{"compound": "surface reaction BHN(C(CH₃)(NCH₃))(CH₃)(ads) → Me-amd(ads) + BH(ads) on Ru(0001)", "system": "Me-amd: N,N'-dimethylacetamidinate", "method": "r2SCAN+rVV10//rev-vdW-DF2", "remark": "not checked against measurements", "reaction energy for separately adsorbed reactants and products [eV]": 0.65}
{"compound": "amorphous Si3N4 with 4.3 NH2 and 4.3 NH per nm²", "system": "reaction N-H* + WF6 → N-WF5* + HF, 1.16 nm² cell", "method": "optB88-vdW//r2SCAN+rVV10", "remark": "not checked against measurements; its edge-sharing tetrahedra may be unusually reactive; one patch of a glass that a learned potential made; the slab has a lower form", "reaction energy from the separated reactants to the adsorbed products [eV]": -0.56, "energy of the separated products relative to the separated reactants [eV]": -0.24, "by-product desorption energy [eV]": 0.32}
{"compound": "a-HfO₂ with an OH site density of 6.7 sites/nm²", "system": "reaction AlMe2(OiPr) → AlMe(OiPr)* + Me* (AlMe2(OiPr) = isopropoxodimethylaluminium), 1.19 nm² cell", "method": "rev-vdW-DF2//r2SCAN+rVV10", "remark": "not checked against measurements; one patch of a glass that a learned potential made", "reaction energy from the separated reactants to the adsorbed products [eV]": -1.79}
{"compound": "hydroxylated α-cristobalite SiO₂(101) (4.9 OH/nm², single silanols)", "system": "etch step (*O)2SnF2 + HCl(g) → (*O)SnClF2 + *OH (HCl breaking the Sn-O back bond; once the site has reacted with 1 HF; Sn in place of the reacting Si atom; the site also has a dative bond to *OH), 1.63 nm² cell", "method": "HSE06-D3(BJ)//r2SCAN+rVV10", "remark": "not checked against measurements", "relative energy of the product at the best site found (separated reactants as zero) [eV]": -1.14}
{"compound": "the reaction NiCl* → Ni* + Cl* on Al/Ni-terminated NiAl(110) precovered with 6.4 CH per nm²", "system": "0.94 nm² cell", "method": "r2SCAN+rVV10//rev-vdW-DF2", "remark": "this method puts whole depositions too far uphill; the surface itself rearranges; the layer rearranges into a lower form than its reference; the layer has a lower arrangement that the search missed", "reaction energy for separately adsorbed reactants and products [eV]": -0.06}
{"compound": "the reaction MoF* + H* → Mo* + HF* on Mo(111)", "method": "rev-vdW-DF2", "remark": "this method puts whole depositions too far uphill", "reaction energy for separately adsorbed reactants and products [eV]": 1.81}
{"compound": "SiI₃N(CH₃)₂* → SiI₂N(CH₃)₂* + I* on the Si-terminated (10-11) surface of hexagonal MoSi₂", "method": "rev-vdW-DF2", "remark": "not checked against measurements; the surface itself rearranges", "reaction energy for separately adsorbed reactants and products [eV]": -1.63}
{"compound": "organosilicate glass (SiCOH) with one methyl group to each Si (modelled as Si22C22O33H66)", "system": "reaction Si-CH3 + H2O → Si-OH + CH4 of one molecule with one Si-CH3 bond, at one 1.84 Å bond picked for a low transition state, with the attacked Si bonded to 3 O and 1 C, and the leaving C to 3 H and 1 Si at angles of 111°, 111° and 112° to the bond", "method": "r2SCAN on r2SCAN+rVV10 geometries", "remark": "the same calculation in r2SCAN+rVV10 missed its lab check on reaction energies; the glass is a bond-switching model", "reaction energy E_rxn (w.r.t. the isolated molecule and bare glass, by-product outgassed, negative if downhill) [eV]": -1.35}